Tb₂TeS₂ (Immm) was studied in r²SCAN, where its K_0 equals 52 GPa.

Ti₂Sn₃TaSe₃S₃ (P6₃) was studied in r2SCAN+rVV10, where its K_0 equals 61 GPa.

ThHfO₄ (C2/c) was studied in r²SCAN, where its K_0 equals 178 GPa.

Rb4Ni11O24 (P-1) was studied in r2SCAN+U, where its K_0 equals 67 GPa.

CaMg₄O₅ (R3̄m) was studied in r²SCAN, where its K_0 equals 152 GPa.

Within r²SCAN, AgIrO₃ (Pmma) is found to have a K_0 of 147 GPa.

Cu3Sc2AlO6 (P63/mcm) was studied in r²SCAN, where its K_0 equals 160 GPa.

Within r²SCAN, Tm₃NiAl₃Si₂ (P6̄2m) is found to have a K_0 of 105 GPa.

Within r²SCAN, Ba₃Sr₃Mn₄Cr₂O₁₈ (P321) is found to have a K_0 of 84 GPa.

KPt₂In₂ (I4/mmm) was studied in r2SCAN+rVV10, where its K_0 equals 82 GPa.

Within r²SCAN, Cs2Zn3Sn2S8 (C2) is found to have a K_0 of 41 GPa.

Sc2Ni2In (Cmmm) was studied in r²SCAN, where its K_0 equals 99 GPa.